DFT results

With transition-state theory on rev-vdW-DF2//r2SCAN+rVV10, we obtain for the reaction O-H* + B2H6 → O-BH2* + BH3* + H2 (with further changes of bonds) on a-SiO2 with a surface OH coverage of 4.1 per nm² (1.45 nm² periodic slab, gas held at 10 Pa) (remark: this method missed its lab check on sticking probabilities; one patch of a glass that a learned potential made; other bonds change too; the slab has a lower form) a Arrhenius activation energy of the reaction from the adsorbed state (250 °C) of 0.90 eV, a log10 of the rate constant of the reaction from the adsorbed state in s⁻¹ (250 °C) of 2.4, a log10 of the reverse rate constant in s⁻¹ (250 °C) of 2.6 and a log10 of the reaction probability per collision (250 °C) of -9.5. Calculations on an O atom (bonded to 1 In and 2 Ga; 2.85 Å from the defect) at an O vacancy (charge 0; the missing O was bonded to 1 In, 2 Ga and 1 Zn; nearest metals In at 1.6 Å, Zn at 2.0 Å, Ga at 2.3 Å, Ga at 2.5 Å and Ga at 2.8 Å) in InGaZnO4 in the amorphous state with DFT-r2SCAN (remark: not checked against measurements; a learned potential made the glass; with the core hole its sign may differ) yield an initial-state O 1s binding-energy shift (relative to its element's mean in the defect-free film) of 0.50 eV and an initial-state O 1s binding-energy shift (relative to the same atom without the defect) of 0.27 eV. With harmonic transition-state theory on rev-vdW-DF2, we obtain for the reaction Ru(C6H6)(chd)* → Ru(cyclo[CCHCHCHCHCH])(chd)* + H* on Ru(0001) precovered with 3.8 CO per nm² (1.59 nm² cell, chd: 1,3-cyclohexadiene) (remark: this method missed its lab check on clean surfaces' barriers; any barrier to entering the layer is left out) a log10 of the reaction probability per collision from the gas (300 °C, if the layer doesn't block it) of 0.0. With transition-state theory on rev-vdW-DF2//r2SCAN+rVV10, we obtain for the reaction [C4H9O3P]H* + Hf(NEtMe)4 → [C4H9O3P]Hf(NEtMe)3* + HNEtMe (Hf(NEtMe)4 = tetrakis(ethylmethylamido)hafnium) at a full inhibitor layer of butylphosphonic acid (bound by BuPO3H2 + OH* → PC4H10O3* + H2O; 3.3 per nm²), less one molecule per cell, on a-HfO2 with a surface OH coverage of 6.7 per nm² (1.19 nm² periodic slab, gas held at 10 Pa) (remark: not checked against measurements; an unconfirmed saddle; one patch of a glass that a learned potential made; other bonds change too; with estimated vibrations) a log10 of the reverse rate constant in s⁻¹ (250 °C) of 10.3.